## aqueous cleavage of the Si-O bond of Si(CH3)-O at a corner of the cage Si4O6, whose other corners bear H (a cluster model of a low-k organosilicate) by water (helped by H3PO4), 3 further explicit waters, etchant at 1 mol/L, direct path with no adduct
PBE0-D3(BJ)/SMD//B3LYP-D4 results
remark: this method missed its lab check
ΔG(separated reactants → reactant complex) at 25 °C: 18.0 kJ/mol
Gibbs energy at 25 °C of the activated complex (forming Si···O, breaking Si···O, transfer of 4 H) minus that of the isolated reactants: 73.2 kJ/mol
G(product complex) − G(separated reactants) at 25 °C: -45.6 kJ/mol

## reaction of the HF$_{2}$⁻ anion with Si(OH)F$_{2}$–OSiH$_{3}$ (model compound for SiO$_{2}$) that cleaves the Si–O linkage in water, 4 further explicit waters, etchant at 1 mol/L, associative path
r²SCAN-D4/SMD//B3LYP-D4 results
remark: this method missed its lab check
ΔG(separated reactants → reactant complex) at 25 °C: 9.8 kJ/mol
ΔG(separated reactants → TS1) for Si-F formation with 2 H transfers at 25 °C: 14.0 kJ/mol
ΔG(INT1, adduct) at 25 °C relative to separated reactants: -11.7 kJ/mol
ΔG(separated reactants → TS2) for Si–F bond formation with transfer of H at 25 °C: 15.4 kJ/mol
relative Gibbs energy of the adduct INT2 (25 °C, separated reactants as zero): -3.2 kJ/mol
Int3 adduct free energy vs. free reactants (25 °C): -7.3 kJ/mol

## aqueous oxidation of the Si-Si bond of Si(SiH3)(OH)2-SiH3 (a cluster model of silicon) by peracetic acid with HF, 3 further explicit waters, etchant at 1 mol/L, its parts already together, multistep oxidation
r²SCAN-D4/SMD//B3LYP-D4 results
remark: this method missed its lab check
ΔG(separated reactants → reactant complex) at 25 °C: 7.0 kJ/mol
ΔG at 25 °C from the separated reactants to the first transition state (Si–O bond formation with hydrogen transfer): 56.8 kJ/mol
G$_{rel}$ of the intermediate (adduct, 25 °C, separated reactants as reference): 49.3 kJ/mol
ΔG(TS2) vs. separated reactants (Si–O forming, Si–Si and O–O breaking, 3 H transfers, 25 °C): 42.5 kJ/mol
G(product complex) − G(separated reactants) at 25 °C: -525.6 kJ/mol

## water attack on cluster-modeled Sc$_{2}$O$_{3}$ (ScF$_{2}$(H$_{2}$O)-OSc(OH)$_{2}$(H$_{2}$O)) with Sc-O bond rupture in aqueous solution, 3 further explicit waters, in pure water, hydrolysis
PBE0-D3(BJ)/SMD//B3LYP-D4 results
remark: this method missed its lab check; includes the metal's uptake of water; the metal may hold too few waters; forms with a further bridge, which can be much lower, were left out
ΔG(separated reactants → reactant complex) at 25 °C: -62.0 kJ/mol
free energy barrier to Sc–O bond breaking measured from the isolated reactants at 25 °C: -15.8 kJ/mol
G(product complex) − G(separated reactants) at 25 °C: -35.5 kJ/mol

## the aqueous cleavage of the Sn-O bond of Sn(OH)3-OIn(OH)2(H2O) (a cluster model of an oxide of In, Ga, Zn or Sn, such as IGZO or ITO) by HF with H3O⁺, 3 further explicit waters, etchant at 1 mol/L, its parts already together, a path on which the metal first binds the new group
r²SCAN-D4/SMD//B3LYP-D4 results
remark: this method missed its lab check; includes the metal's uptake of water; the metal may hold too few waters; forms with a further bridge, which can be much lower, were left out
ΔG(separated reactants → reactant complex) at 25 °C: -149.3 kJ/mol
free energy of the Sn–F bond-forming transition state TS1 relative to the isolated reactants at 25 °C: -129.7 kJ/mol
G(intermediate) − G(separated reactants) at 25 °C (bond intact, new non-aqua ligand on the metal): -186.3 kJ/mol
Gibbs energy at 25 °C of the second transition state, where the tin–oxygen bond breaks, referenced to infinitely separated reactants: -128.1 kJ/mol
G(product complex) − G(separated reactants) at 25 °C: -139.4 kJ/mol

## aqueous cleavage of the Si-C bond of Si(OH)3-CH2OH (a cluster model of a low-k film, as made or after a plasma) by F⁻, 3 further explicit waters, etchant at 1 mol/L, associative path
ωB97M-V/C-PCM//B3LYP-D4 results
remark: this method missed its lab check
ΔG(separated reactants → reactant complex) at 25 °C: 3.8 kJ/mol
free energy of the Si–F bond-forming transition state TS1 relative to the isolated reactants at 25 °C: 33.2 kJ/mol
G$_{rel}$ of the intermediate (adduct, 25 °C, separated reactants as reference): 14.7 kJ/mol
ΔG(isolated reactants → transition state 2) for Si–C cleavage accompanied by H transfer at 25 °C: 127.2 kJ/mol
G(product complex) − G(separated reactants) at 25 °C: -95.6 kJ/mol

## aqueous cleavage of the Si-H bond of Si-H on the dimer of a nine-atom cage cut from Si(100) and capped with H (a cluster model of silicon) by OH⁻, 3 further explicit waters, etchant at 1 mol/L, associative path
PBE0-D3(BJ)/SMD//B3LYP-D4 results
remark: this method missed its lab check
ΔG(separated reactants → reactant complex) at 25 °C: 30.6 kJ/mol
free energy of the Si–O bond-forming transition state TS1 relative to the isolated reactants at 25 °C: 55.6 kJ/mol
ΔG(INT1, adduct) at 25 °C relative to separated reactants: 33.7 kJ/mol
Gibbs energy at 25 °C of the second transition state, where the silicon–hydrogen bond breaks, referenced to infinitely separated reactants: 70.4 kJ/mol
second-intermediate free energy referenced to the free reactants (bond broken, entering group bonded to the centre, 25 °C): 57.4 kJ/mol
G(product complex) − G(separated reactants) at 25 °C: -51.6 kJ/mol

## SiON wet-etch step in which OH⁻ cleaves the Si-O bond of the model cluster Si(NHSiH$_{3}$)$_{2}$(OH)-OSiH$_{3}$ in water, 3 further explicit waters, etchant at 1 mol/L, associative path
LC-ωPBE-D3(BJ)/SMD//B3LYP-D4 results
remark: this method missed its lab check
ΔG(separated reactants → reactant complex) at 25 °C: 3.9 kJ/mol
free energy of the Si–O bond-forming transition state TS1 relative to the isolated reactants at 25 °C: 45.8 kJ/mol
G$_{rel}$ of the intermediate (adduct, 25 °C, separated reactants as reference): 7.7 kJ/mol
Gibbs energy at 25 °C of the second transition state, where the silicon–oxygen bond breaks, referenced to infinitely separated reactants: 44.0 kJ/mol
G(product complex) − G(separated reactants) at 25 °C: 0.7 kJ/mol

## aqueous-phase Si-C bond scission by acidic hydrolysis (H$_{3}$O⁺) in the Si(OH)$_{3}$-CH$_{2}$CH$_{2}$SiH$_{3}$ cluster model of SiC or SiCO, 3 further explicit waters, etchant at 1 mol/L, dissociative path
ωB97M-V/SMD//B3LYP-D4 results
remark: this method missed its lab check; probably too high, as the hydronium must stay beside the bond
ΔG(separated reactants → reactant complex) at 25 °C: 27.0 kJ/mol
Gibbs energy of the first transition state relative to the separated reactants (Si-C breaks and 2 H transfers, 25 °C): 188.9 kJ/mol
G$_{INT}$ − ΣG(isolated reactants) at 25 °C for the bond-broken intermediate with the vacated site unoccupied: 107.4 kJ/mol
G(product complex) − G(separated reactants) at 25 °C: -58.1 kJ/mol

## wet-etch reaction in which aqueous HF cleaves the Si-O bond of SiF$_{3}$-OPO(OH)$_{2}$ (a molecular model of phosphosilicate glass), 3 further explicit waters, etchant at 1 mol/L, associative path
ωB97M-V/C-PCM//B3LYP-D4 results
remark: this method missed its lab check
ΔG(separated reactants → reactant complex) at 25 °C: 6.9 kJ/mol
ΔG at 25 °C from the separated reactants to the first transition state (Si–F bond formation with hydrogen transfer): 8.7 kJ/mol
ΔG(INT1, adduct) at 25 °C relative to separated reactants: -31.1 kJ/mol
Gibbs free energy of TS2 (Si–O bond formation) relative to the separated reactants at 25 °C: -22.9 kJ/mol
relative Gibbs energy of the adduct INT2 (25 °C, separated reactants as zero): -50.0 kJ/mol
Gibbs free energy change at 25 °C from the isolated reactants to the third transition state (transfer of hydrogen): -1.2 kJ/mol

## Si-O bond breaking by NH$_{3}$(aq) in SiO$_{2}$ modeled as a SiF$_{3}$-OSi(OH)$_{3}$ cluster, 3 further explicit waters, etchant at 1 mol/L, associative path
ωB97M-V/C-PCM//B3LYP-D4 results
remark: this method missed its lab check
ΔG(separated reactants → reactant complex) at 25 °C: 17.1 kJ/mol
free energy of the Si–N bond-forming transition state TS1 relative to the isolated reactants at 25 °C: 28.3 kJ/mol
ΔG(INT1, adduct) at 25 °C relative to separated reactants: -11.1 kJ/mol
Gibbs free energy of TS2 (Si–O bond formation) relative to the separated reactants at 25 °C: 9.6 kJ/mol
relative Gibbs energy of the adduct INT2 (25 °C, separated reactants as zero): -9.4 kJ/mol
Int3 adduct free energy vs. free reactants (25 °C): 25.8 kJ/mol

## aqueous reaction between the HF$_{2}$⁻ anion and Si(OH)$_{2}$F-CH$_{2}$SiH$_{3}$ (a cluster analogue of SiC or SiCO) that breaks the Si–C linkage, 3 further explicit waters, etchant at 1 mol/L, associative path
ωB97M-V/C-PCM//B3LYP-D4 results
remark: this method missed its lab check
ΔG(separated reactants → reactant complex) at 25 °C: 12.2 kJ/mol
ΔG at 25 °C from the separated reactants to the first transition state (Si–F bond formation with hydrogen transfer): 70.4 kJ/mol
G$_{rel}$ of the intermediate (adduct, 25 °C, separated reactants as reference): 29.2 kJ/mol
ΔG(isolated reactants → transition state 2) for Si–C cleavage accompanied by H transfer at 25 °C: 144.7 kJ/mol
G(product complex) − G(separated reactants) at 25 °C: -89.4 kJ/mol

## the aqueous cleavage of the Ga-O bond of [Ga(OH)3-OSi(OH)3]⁻ (a cluster model of a silicate of Ga) by water, 3 further explicit waters, in pure water, hydrolysis
ωB97M-V/SMD//B3LYP-D4 results
remark: this method missed its lab check; includes the metal's uptake of water; the metal may hold too few waters; forms with a further bridge, which can be much lower, were left out
ΔG(separated reactants → reactant complex) at 25 °C: -2.3 kJ/mol
free energy barrier to Ga–O bond breaking measured from the isolated reactants at 25 °C: 70.5 kJ/mol
G(product complex) − G(separated reactants) at 25 °C: 11.5 kJ/mol

## Ge-H cleavage in GeH(GeH$_{3}$)$_{2}$-H by F⁻ (Ge cluster model, aqueous), 3 further explicit waters, etchant at 1 mol/L, direct path with no adduct
ωB97M-V/SMD//B3LYP-D4 results
remark: this method missed its lab check
ΔG(separated reactants → reactant complex) at 25 °C: 33.6 kJ/mol
Gibbs free energy of activation for Ge–F bond formation, Ge–H bond cleavage and H transfer at 25 °C relative to the separated reactants: 175.8 kJ/mol
G(product complex) − G(separated reactants) at 25 °C: 54.5 kJ/mol

## the aqueous cleavage of the Ti-O bond of TiF3-OTi(OH)3 (a cluster model of TiO2) by H3PO4, 3 further explicit waters, etchant at 1 mol/L, a path on which the metal first binds the new group
LC-ωPBE-D3(BJ)/SMD//B3LYP-D4 results
remark: this method missed its lab check; includes the metal's uptake of water; the metal may hold too few waters; forms with a further bridge, which can be much lower, were left out
ΔG(separated reactants → reactant complex) at 25 °C: -9.3 kJ/mol
ΔG at 25 °C from the separated reactants to the first transition state (Ti–O bond formation with hydrogen transfer): 7.8 kJ/mol
free energy of intermediate 1 (bond not yet cleaved, new ligand other than water bound to the metal) at 25 °C with respect to the separated reactants: -26.4 kJ/mol
G(TS2) − G(separated reactants) for H transfer at 25 °C: -14.2 kJ/mol
ΔG(separated reactants → Int2) at 25 °C, with the bond still intact and a new ligand other than water on the metal: -18.4 kJ/mol
Gibbs energy ΔG of the Ti–O bond-breaking transition state TS3 at 25 °C referenced to infinitely separated reactants: 10.6 kJ/mol

## reaction of the OH⁻ anion with GeH$_{2}$(OH)–TeGeH$_{3}$ (model compound for GeTe) that cleaves the Ge–Te linkage in water, 3 further explicit waters, etchant at 1 mol/L, direct path with no adduct
ωB97M-V/C-PCM//B3LYP-D4 results
remark: this method missed its lab check
ΔG(separated reactants → reactant complex) at 25 °C: 4.6 kJ/mol
relative free energy of the TS (Ge-O formation and Ge-Te cleavage, separated reactants = 0, 25 °C): 34.4 kJ/mol
G(product complex) − G(separated reactants) at 25 °C: -36.2 kJ/mol

## the aqueous cleavage of the Si-O bond of Si(C2H5)(OH)2-OSiH3 (a cluster model of a low-k film or a silane's monolayer) by F⁻, 3 further explicit waters, etchant at 1 mol/L, associative path
r²SCAN-D4/SMD//B3LYP-D4 results
remark: this method missed its lab check
ΔG(separated reactants → reactant complex) at 25 °C: 13.9 kJ/mol
free energy of the Si–F bond-forming transition state TS1 relative to the isolated reactants at 25 °C: 55.9 kJ/mol
G$_{rel}$ of the intermediate (adduct, 25 °C, separated reactants as reference): 42.3 kJ/mol
Gibbs energy at 25 °C of the second transition state, where the silicon–oxygen bond breaks, referenced to infinitely separated reactants: 61.4 kJ/mol
G(product complex) − G(separated reactants) at 25 °C: 21.8 kJ/mol

## aqueous cleavage of the Si-Ge bond of Si(OSiH3)(GeH3)2-GeH3 (a cluster model of SiGe under its native oxide) by HF, 3 further explicit waters, etchant at 1 mol/L, associative path
LC-ωPBE-D3(BJ)/SMD//B3LYP-D4 results
remark: this method missed its lab check
ΔG(separated reactants → reactant complex) at 25 °C: 27.2 kJ/mol
ΔG(separated reactants → TS1) for Si-F formation with 2 H transfers at 25 °C: 65.0 kJ/mol
G$_{rel}$ of the intermediate (adduct, 25 °C, separated reactants as reference): 64.3 kJ/mol
free energy of the second transition state (Si–Ge bond breaking and hydrogen transfer) with respect to the isolated reactants at 25 °C: 95.7 kJ/mol
G(product complex) − G(separated reactants) at 25 °C: -47.2 kJ/mol

## aqueous oxidation of the Si-As bond of Si(OH)3-AsH2 (a cluster model of arsenic-doped silicon) by peracetic acid, 3 further explicit waters, etchant at 1 mol/L, multistep oxidation
ωB97M-V/C-PCM//B3LYP-D4 results
remark: this method missed its lab check
ΔG(separated reactants → reactant complex) at 25 °C: 25.3 kJ/mol
Gibbs energy of the first transition state relative to the separated reactants (As-O forms and O-O breaks, 25 °C): 90.0 kJ/mol
Gibbs energy of the first intermediate relative to the separated reactants (with the bond whole after the oxidant has split, 25 °C): -223.5 kJ/mol
Gibbs free energy of TS2 (Si–O bond formation) relative to the separated reactants at 25 °C: -208.4 kJ/mol
Gibbs energy of the second intermediate relative to the separated reactants (adduct after the oxidant has split, 25 °C): -222.5 kJ/mol
Gibbs energy ΔG of the Si–As bond-breaking transition state TS3 at 25 °C referenced to infinitely separated reactants: -217.0 kJ/mol

## HCl-induced Nb–N bond rupture in the oxidized niobium nitride surface model NbO(OH)2-NHNbO(OH)2 under aqueous conditions, with 3 extra waters treated explicitly, 1 mol L⁻¹ preassembled etchant, metal first coordinates the incoming group
r²SCAN-D4/SMD//B3LYP-D4 results
remark: this method missed its lab check; includes the metal's uptake of water; the metal may hold too few waters; forms with a further bridge, which can be much lower, were left out
ΔG(separated reactants → reactant complex) at 25 °C: -74.1 kJ/mol
free energy of the Nb–Cl bond-forming transition state TS1 relative to the isolated reactants at 25 °C: -49.2 kJ/mol
G(intermediate) − G(separated reactants) at 25 °C (bond intact, new non-aqua ligand on the metal): -77.2 kJ/mol
G(product complex) − G(separated reactants) at 25 °C: -119.7 kJ/mol

## the aqueous cleavage of the Si-N bond of Si(NH2)2-NH in the ring Si(NH2)2NH(SiH2NH) (a cluster model of silicon nitride) by acid hydrolysis with H3O⁺, 3 further explicit waters, etchant at 1 mol/L, associative path
PBE0-D3(BJ)/SMD//B3LYP-D4 results
remark: this method missed its lab check
ΔG(separated reactants → reactant complex) at 25 °C: -17.5 kJ/mol
free energy of the Si–O bond-forming transition state TS1 relative to the isolated reactants at 25 °C: 1.3 kJ/mol
ΔG(INT1, adduct) at 25 °C relative to separated reactants: -16.5 kJ/mol
relative Gibbs energy of the adduct INT2 (25 °C, separated reactants as zero): -16.7 kJ/mol
Int3 adduct free energy vs. free reactants (25 °C): -66.8 kJ/mol
ΔG$_{TS4}$ relative to the sum of the isolated reactants (transfer of 2 H, T = 25 °C): -53.8 kJ/mol

## aqueous-phase reaction of OH⁻ and N(CH$_{3}$)$_{4}$⁺ with the silicon cluster model SiH(SiH$_{3}$)$_{2}$-SiH$_{3}$ that breaks the Si–Si bond, 3 further explicit waters, etchant at 1 mol/L, its parts already together, associative path
LC-ωPBE-D3(BJ)/SMD//B3LYP-D4 results
remark: this method missed its lab check
ΔG(separated reactants → reactant complex) at 25 °C: 26.3 kJ/mol
free energy of the Si–O bond-forming transition state TS1 relative to the isolated reactants at 25 °C: 53.0 kJ/mol
ΔG(INT1, adduct) at 25 °C relative to separated reactants: 40.8 kJ/mol
Gibbs energy change from the separated reactants to transition state 2 (Si–Si bond scission) at 25 °C: 72.5 kJ/mol
second-intermediate free energy referenced to the free reactants (bond broken, entering group bonded to the centre, 25 °C): 56.9 kJ/mol
G(product complex) − G(separated reactants) at 25 °C: -45.3 kJ/mol

## reaction of the OH⁻ anion with Si(OH)$_{2}$F–OSi(OH)$_{3}$ (model compound for SiO$_{2}$) that cleaves the Si–O linkage in water, 3 further explicit waters, etchant at 1 mol/L, associative path
ωB97M-V/C-PCM//B3LYP-D4 results
remark: this method missed its lab check
ΔG(separated reactants → reactant complex) at 25 °C: -43.3 kJ/mol
ΔG at 25 °C from the separated reactants to the first transition state (Si–O bond formation with hydrogen transfer): -12.6 kJ/mol
G$_{rel}$ of the intermediate (adduct, 25 °C, separated reactants as reference): -49.9 kJ/mol
Gibbs energy at 25 °C of the second transition state, where the silicon–oxygen bond breaks, referenced to infinitely separated reactants: -5.6 kJ/mol
G(product complex) − G(separated reactants) at 25 °C: -26.8 kJ/mol

## Si(OH)$_{2}$F–OSi(OH)$_{3}$ + H2O (aqueous Si–O cleavage assisted by H$_{3}$PO$_{4}$, SiO$_{2}$ cluster model), 3 further explicit waters, etchant at 1 mol/L, associative path
r²SCAN-D4/SMD//B3LYP-D4 results
remark: this method missed its lab check
ΔG(separated reactants → reactant complex) at 25 °C: 5.3 kJ/mol
free energy of the Si–O bond-forming transition state TS1 relative to the isolated reactants at 25 °C: 35.8 kJ/mol
ΔG(INT1, adduct) at 25 °C relative to separated reactants: 26.8 kJ/mol
relative Gibbs energy of the adduct INT2 (25 °C, separated reactants as zero): 39.0 kJ/mol
G(product complex) − G(separated reactants) at 25 °C: 9.2 kJ/mol

## HF$_{2}$⁻-induced rupture of the Si–H bond of SiH$_{3}$-H in aqueous media, 3 further explicit waters, etchant at 1 mol/L, associative path
DLPNO-CCSD(T)/CBS//B3LYP-D4 plus ωB97M-V/SMD solvation results
remark: this method missed its lab check
ΔG(separated reactants → reactant complex) at 25 °C: 25.9 kJ/mol
ΔG(separated reactants → TS1) for Si-F formation with 2 H transfers at 25 °C: 76.8 kJ/mol
G$_{rel}$ of the intermediate (adduct, 25 °C, separated reactants as reference): 68.1 kJ/mol
ΔG‡ of TS2 (Si–H scission with H transfer, 25 °C) measured from the separated reactants: 75.0 kJ/mol
G(product complex) − G(separated reactants) at 25 °C: -66.1 kJ/mol

## the aqueous cleavage of the Si-N bond of Si(NH2)2(OH)-NHSiH3 (a cluster model of silicon nitride) by water (helped by NH4⁺), 3 further explicit waters, etchant at 1 mol/L, associative path
ωB97M-V/SMD//B3LYP-D4 results
remark: this method missed its lab check
ΔG(separated reactants → reactant complex) at 25 °C: 24.4 kJ/mol
ΔG at 25 °C from the separated reactants to the first transition state (Si–O bond formation with hydrogen transfer): 43.6 kJ/mol
ΔG(INT1, adduct) at 25 °C relative to separated reactants: -3.4 kJ/mol
G(TS2) − G(separated reactants) for H transfer at 25 °C: 19.4 kJ/mol
relative Gibbs energy of the adduct INT2 (25 °C, separated reactants as zero): -0.3 kJ/mol
Int3 adduct free energy vs. free reactants (25 °C): 8.7 kJ/mol

## the aqueous oxidation of the Si-Si bond of SiH(OH)2-SiH3 (a cluster model of silicon) by H2O2, 3 further explicit waters, etchant at 1 mol/L, multistep oxidation
r²SCAN-D4/SMD//B3LYP-D4 results
remark: this method missed its lab check
ΔG(separated reactants → reactant complex) at 25 °C: 9.7 kJ/mol
ΔG(separated reactants → TS1) for Si-O formation with 3 H transfers at 25 °C: 53.8 kJ/mol
G$_{rel}$ of the intermediate (adduct, 25 °C, separated reactants as reference): 34.5 kJ/mol
ΔG(TS2) vs. separated reactants (Si–O forming, Si–Si and O–O breaking, 2 H transfers, 25 °C): 45.3 kJ/mol
G(product complex) − G(separated reactants) at 25 °C: -533.9 kJ/mol

## Si-N bond breaking by H$_{3}$PO$_{4}$(aq) in SiCN modeled as a Si(NH$_{2}$)$_{3}$-N(CH$_{3}$)SiH$_{3}$ cluster, 3 further explicit waters, etchant at 1 mol/L, associative path
LC-ωPBE-D3(BJ)/SMD//B3LYP-D4 results
remark: this method missed its lab check
ΔG(separated reactants → reactant complex) at 25 °C: -18.5 kJ/mol
ΔG at 25 °C from the separated reactants to the first transition state (Si–O bond formation with hydrogen transfer): 1.4 kJ/mol
ΔG(INT1, adduct) at 25 °C relative to separated reactants: -76.1 kJ/mol
Gibbs free energy of TS2 (2 H transfers) relative to the separated reactants at 25 °C: -33.3 kJ/mol
relative Gibbs energy of the adduct INT2 (25 °C, separated reactants as zero): -46.8 kJ/mol
Gibbs free energy of TS3 (2 H transfers) relative to the separated reactants at 25 °C: -41.8 kJ/mol

## aqueous reaction of the OH⁻ ion with Al(OH)$_{2}$(H$_{2}$O)–OSi(OH)$_{3}$ (a molecular model of aluminum silicate) to cleave the Al–O linkage, 3 further explicit waters, etchant at 1 mol/L
PBE0-D3(BJ)/SMD//B3LYP-D4 results
remark: this method missed its lab check; includes the metal's uptake of water; the metal may hold too few waters; forms with a further bridge, which can be much lower, were left out
ΔG(separated reactants → reactant complex) at 25 °C: -74.5 kJ/mol
G(product complex) − G(separated reactants) at 25 °C: -60.9 kJ/mol

## aqueous-phase reaction of HF$_{2}$⁻ with Si(SiH$_{3}$)$_{2}$(OH)-SiH$_{3}$ (Si cluster model) that breaks the Si-Si bond, 1 further explicit water, etchant at 1 mol/L, associative path
LC-ωPBE-D3(BJ)/SMD//B3LYP-D4 results
remark: this method missed its lab check; with so few waters the separated reactants lie too high, so the etchant seems too reactive
ΔG(separated reactants → reactant complex) at 25 °C: 19.7 kJ/mol
free energy of the Si–F bond-forming transition state TS1 relative to the isolated reactants at 25 °C: 61.5 kJ/mol
ΔG(INT1, adduct) at 25 °C relative to separated reactants: 40.0 kJ/mol
second-intermediate free energy referenced to the free reactants (bond broken, entering group bonded to the centre, 25 °C): 84.0 kJ/mol
G(product complex) − G(separated reactants) at 25 °C: -77.0 kJ/mol

## the aqueous cleavage of the Si-Si bond of Si(OH)3-SiH3 (a cluster model of silicon) by H3PO4, 3 further explicit waters, etchant at 1 mol/L, associative path
PBE0-D3(BJ)/SMD//B3LYP-D4 results
remark: this method missed its lab check
ΔG(separated reactants → reactant complex) at 25 °C: 12.0 kJ/mol
G$_{rel}$ of the intermediate (adduct, 25 °C, separated reactants as reference): 52.4 kJ/mol
Gibbs free energy of TS2 (Si–Si cleavage with 3 H transfers) relative to the separated reactants at 25 °C: 94.5 kJ/mol
G(product complex) − G(separated reactants) at 25 °C: -83.0 kJ/mol

## Hf–O bond cleavage in Hf(OH)$_{2}$F-OHf(OH)$_{3}$ (a cluster model of HfO$_{2}$) by H$_{2}$O$_{2}$ in aqueous solution with the reagent's O–O bond left intact, 3 further explicit waters, etchant at 1 mol/L, a path on which the metal first binds the new group
ωB97M-V/C-PCM//B3LYP-D4 results
remark: this method missed its lab check; includes the metal's uptake of water; the metal may hold too few waters; forms with a further bridge, which can be much lower, were left out
ΔG(separated reactants → reactant complex) at 25 °C: -91.3 kJ/mol
free energy of intermediate 1 (bond not yet cleaved, new ligand other than water bound to the metal) at 25 °C with respect to the separated reactants: -125.2 kJ/mol
ΔG(separated reactants → Int2) at 25 °C, with the bond still intact and a new ligand other than water on the metal: -163.9 kJ/mol
Gibbs free energy of TS3 (2 H transfers) relative to the separated reactants at 25 °C: -100.4 kJ/mol
Gibbs free energy at 25 °C of the 3rd intermediate (bond uncleaved, newly coordinated non-aqua ligand on the metal) minus that of the isolated reactants: -97.2 kJ/mol
Gibbs energy of the fourth intermediate relative to the separated reactants (with the bond whole and a new group other than water on the metal, 25 °C): -96.8 kJ/mol